Relaxed structures from a DFT study of Y on La's site next to interstitial H in La2O3 (P-3m1)

They can include metastable forms, forms that only their symmetry keeps from distorting, and reference structures, such as a clean host or a free molecule. Many lattices were held, and may come from another functional. Learned potentials proposed many of the starting structures, and made any amorphous part.

A supercell with the defect (1 H, 27 La, 42 O and 1 Y atoms, charge +1), relaxed in r2SCAN:
71
Lattice="9.8381 -3.408 0 1.9676 -10.224 -6.127 -1.9676 10.224 -6.127" pbc="T T T"
La 0.03 2.245 -10.77
La 7.827 -4.581 -10.734
La 5.956 -1.157 -10.71
La 1.958 -1.135 -10.725
O 9.839 -5.648 -10.145
O 3.946 -2.266 -10.1
O 7.874 -2.304 -10.095
O 2.001 1.126 -10.063
O 5.906 1.128 -10.104
O 9.822 -7.922 -8.336
O 3.935 -4.558 -8.269
O 7.851 -4.57 -8.298
O 1.972 -1.142 -8.311
O 5.911 -1.134 -8.289
O -0.007 2.251 -8.28
O 3.954 2.262 -8.299
O 7.873 2.314 -8.276
O 5.808 -8.034 -8.208
La 7.907 -9.069 -7.664
La -0.011 4.524 -7.656
La 1.932 -5.654 -7.644
La 5.893 -5.715 -7.617
La 9.845 -5.663 -7.629
La 3.935 -2.281 -7.639
La 7.863 -2.3 -7.632
La 1.97 1.135 -7.637
La 5.926 1.149 -7.64
La 3.98 4.511 -7.629
O 9.829 -10.215 -6.167
O 2.051 -10.052 -6.216
O 3.872 -6.953 -6.19
O 0.046 6.801 -6.18
O 7.93 -6.798 -6.103
O 1.945 -3.401 -6.137
O 5.888 -3.401 -6.124
O 9.841 -3.44 -6.118
O 3.883 -0.01 -6.059
O 7.848 0.011 -6.121
O 1.98 3.391 -6.106
O 5.883 3.416 -6.106
O 3.917 6.759 -6.143
O 5.966 -10.212 -6.047
La -0.039 2.305 -4.659
La 5.908 -7.927 -4.604
La 9.85 -7.915 -4.598
La 3.93 -4.559 -4.646
La 7.911 -4.54 -4.594
La 2.013 -1.075 -4.577
La 5.886 -1.146 -4.607
La 3.898 2.249 -4.584
La 7.847 2.28 -4.649
La 1.961 5.662 -4.603
O 1.959 -5.685 -3.979
O 5.921 -5.683 -3.992
O 7.85 -2.272 -3.959
O -0.02 4.573 -3.976
O 9.94 -5.621 -3.863
O 3.911 -2.323 -3.932
O 5.889 1.14 -3.947
O 1.896 1.174 -3.902
O 3.926 4.507 -3.911
O 3.951 -4.628 -2.214
O -0.033 2.316 -2.229
O 7.913 -4.549 -2.143
O 5.874 -1.14 -2.145
O 2.161 -0.911 -1.923
Y 1.795 1.315 -1.629
La 9.928 -5.607 -1.475
La 3.987 -2.439 -1.529
La 7.878 -2.258 -1.508
H 3.439 -0.182 -0.7

A supercell with the defect (1 H, 27 La, 42 O and 1 Y atoms, charge +1), relaxed in HSE06:
71
Lattice="9.8381 -3.408 0 1.9676 -10.224 -6.127 -1.9676 10.224 -6.127" pbc="T T T"
La 0.036 2.24 -10.768
La 7.816 -4.588 -10.72
La 5.961 -1.158 -10.693
La 1.964 -1.145 -10.705
O 9.836 -5.642 -10.145
O 3.95 -2.268 -10.087
O 7.875 -2.308 -10.089
O 2.006 1.122 -10.064
O 5.914 1.127 -10.091
O 9.814 -7.922 -8.344
O 3.93 -4.558 -8.273
O 7.842 -4.575 -8.296
O 1.972 -1.147 -8.31
O 5.915 -1.134 -8.282
O -0.005 2.248 -8.28
O 3.957 2.26 -8.297
O 7.877 2.318 -8.273
O 5.805 -8.037 -8.209
La 7.908 -9.074 -7.678
La 1.927 -5.65 -7.655
La -0.009 4.522 -7.667
La 5.882 -5.718 -7.625
La 9.841 -5.665 -7.634
La 3.938 -2.287 -7.643
La 7.868 -2.305 -7.641
La 1.971 1.132 -7.645
La 5.935 1.151 -7.647
La 3.981 4.513 -7.636
O 9.821 -10.222 -6.175
O 2.049 -10.026 -6.239
O 3.858 -6.956 -6.199
O 0.055 6.818 -6.179
O 7.939 -6.803 -6.095
O 1.934 -3.418 -6.142
O 5.871 -3.403 -6.125
O 9.833 -3.449 -6.126
O 7.852 0.021 -6.123
O 1.977 3.389 -6.106
O 5.877 3.426 -6.103
O 3.91 6.753 -6.141
O 5.99 -10.226 -6.034
O 3.867 -0.011 -6.049
La -0.045 2.313 -4.656
La 5.917 -7.93 -4.588
La 9.854 -7.912 -4.59
La 3.928 -4.558 -4.634
La 7.911 -4.542 -4.587
La 2.012 -1.068 -4.569
La 5.881 -1.149 -4.601
La 3.89 2.246 -4.575
La 7.841 2.282 -4.642
La 1.958 5.664 -4.598
O 1.959 -5.689 -3.975
O 5.919 -5.689 -3.992
O 7.847 -2.273 -3.969
O 5.886 1.139 -3.951
O -0.023 4.58 -3.981
O 9.939 -5.619 -3.861
O 3.905 -2.323 -3.933
O 1.887 1.176 -3.905
O 3.919 4.503 -3.905
O 3.951 -4.624 -2.214
O 5.873 -1.142 -2.158
O -0.039 2.323 -2.245
O 7.911 -4.548 -2.149
O 2.159 -0.908 -1.929
Y 1.78 1.318 -1.64
La 9.929 -5.6 -1.486
La 3.984 -2.436 -1.538
La 7.879 -2.255 -1.522
H 3.451 -0.174 -0.676

A supercell with the defect (1 H, 27 La, 42 O and 1 Y atoms, charge +1), relaxed in PBEsol:
71
Lattice="9.8381 -3.408 0 1.9676 -10.224 -6.127 -1.9676 10.224 -6.127" pbc="T T T"
La 0.03 2.243 -10.769
La 7.819 -4.583 -10.723
La 5.952 -1.154 -10.699
La 1.965 -1.139 -10.71
O 9.838 -5.645 -10.147
O 3.947 -2.272 -10.091
O 7.868 -2.303 -10.085
O 2.002 1.125 -10.063
O 5.914 1.129 -10.092
O 9.809 -7.923 -8.346
O 3.927 -4.561 -8.282
O 7.847 -4.569 -8.302
O 1.973 -1.144 -8.32
O 5.908 -1.132 -8.29
O -0.008 2.25 -8.284
O 3.955 2.258 -8.303
O 7.872 2.322 -8.279
O 5.814 -8.019 -8.214
La 7.903 -9.083 -7.677
La 1.921 -5.649 -7.653
La -0.013 4.527 -7.665
La 5.884 -5.706 -7.627
La 9.844 -5.664 -7.635
La 3.934 -2.292 -7.645
La 7.863 -2.298 -7.642
La 1.967 1.133 -7.646
La 5.934 1.152 -7.649
La 3.986 4.512 -7.636
O 9.822 -10.219 -6.184
O 2.034 -10.02 -6.23
O 3.86 -6.954 -6.193
O 1.935 -3.41 -6.152
O 3.91 6.748 -6.151
O 0.054 6.798 -6.193
O 7.955 -6.786 -6.079
O 5.863 -3.4 -6.134
O 0.01 -0.044 -6.124
O 7.846 0.019 -6.128
O 1.976 3.384 -6.095
O 5.869 3.416 -6.095
O 5.98 -10.224 -6.039
O 3.857 -0.016 -6.04
La -0.039 2.31 -4.655
La 5.914 -7.931 -4.592
La 9.852 -7.905 -4.593
La 3.931 -4.562 -4.634
La 7.922 -4.55 -4.586
La 5.883 -1.153 -4.602
La 2.022 -1.063 -4.576
La 3.894 2.252 -4.578
La 7.836 2.279 -4.642
La 1.955 5.658 -4.601
O 1.956 -5.684 -3.974
O 5.925 -5.687 -3.987
O 7.852 -2.277 -3.968
O -0.029 4.578 -3.976
O 3.907 -2.327 -3.924
O 5.883 1.132 -3.946
O 1.894 1.176 -3.894
O 3.92 4.512 -3.905
O 9.955 -5.613 -3.849
O 3.954 -4.634 -2.218
O 7.92 -4.554 -2.151
O 5.879 -1.147 -2.164
O -0.037 2.325 -2.246
O 2.177 -0.898 -1.889
Y 1.792 1.331 -1.634
La 9.94 -5.6 -1.479
La 3.996 -2.445 -1.532
La 7.886 -2.258 -1.521
H 3.407 -0.209 -0.68

A supercell with the defect (1 H, 27 La, 42 O and 1 Y atoms, charge +1), relaxed in RPBE:
71
Lattice="9.8381 -3.408 0 1.9676 -10.224 -6.127 -1.9676 10.224 -6.127" pbc="T T T"
La 0.031 2.245 -10.771
La 7.831 -4.581 -10.736
La 5.957 -1.157 -10.709
La 1.959 -1.135 -10.724
O 9.841 -5.648 -10.147
O 3.947 -2.268 -10.101
O 7.874 -2.304 -10.095
O 2.001 1.127 -10.066
O 5.908 1.128 -10.102
O 9.821 -7.921 -8.336
O 3.935 -4.559 -8.267
O 7.853 -4.57 -8.295
O 1.974 -1.142 -8.308
O 5.911 -1.134 -8.285
O -0.008 2.251 -8.278
O 3.954 2.261 -8.295
O 7.872 2.316 -8.272
O 5.814 -8.03 -8.206
La 7.909 -9.071 -7.666
La -0.012 4.524 -7.655
La 1.93 -5.65 -7.641
La 5.895 -5.712 -7.617
La 9.847 -5.663 -7.626
La 3.936 -2.283 -7.638
La 7.864 -2.301 -7.63
La 1.97 1.136 -7.635
La 5.928 1.149 -7.639
La 3.982 4.511 -7.627
O 9.823 -10.214 -6.169
O 2.043 -10.056 -6.21
O 3.873 -6.947 -6.182
O 0.047 6.801 -6.184
O 7.935 -6.797 -6.098
O 1.942 -3.404 -6.141
O 5.887 -3.402 -6.127
O 9.842 -3.441 -6.119
O 3.881 -0.011 -6.057
O 7.849 0.011 -6.122
O 1.98 3.389 -6.104
O 5.881 3.417 -6.105
O 3.917 6.759 -6.146
O 5.969 -10.21 -6.044
La -0.04 2.307 -4.66
La 7.846 2.28 -4.651
La 5.909 -7.925 -4.603
La 9.848 -7.914 -4.599
La 3.93 -4.563 -4.648
La 7.914 -4.542 -4.595
La 2.015 -1.074 -4.58
La 5.886 -1.148 -4.609
La 3.899 2.25 -4.586
La 1.961 5.661 -4.605
O 1.956 -5.686 -3.982
O 5.924 -5.682 -3.993
O 7.85 -2.273 -3.964
O 5.89 1.138 -3.951
O -0.02 4.575 -3.979
O 9.943 -5.619 -3.864
O 3.91 -2.326 -3.937
O 1.896 1.175 -3.904
O 3.927 4.508 -3.914
O 3.952 -4.634 -2.213
O -0.035 2.319 -2.227
O 7.915 -4.55 -2.141
O 5.873 -1.141 -2.146
O 2.164 -0.911 -1.921
Y 1.796 1.318 -1.629
La 9.931 -5.605 -1.474
La 3.987 -2.444 -1.53
La 7.875 -2.259 -1.507
H 3.439 -0.187 -0.702
